ZrCoBi in No. 216, +1% uniaxial strain along [110]
functional: DFT-LDA
energy difference ΔE with respect to the unstrained lattice: 0.990 meV per atom
σ (uniaxial, tension positive): 1.673 GPa

Rb4HCl2Br in No. 10, -1% uniaxial strain along [100]
functional: PET-OMAD-S (machine-learned potential)
energy difference ΔE with respect to the unstrained lattice: 0.151 meV per atom
σ (uniaxial, tension positive): -0.141 GPa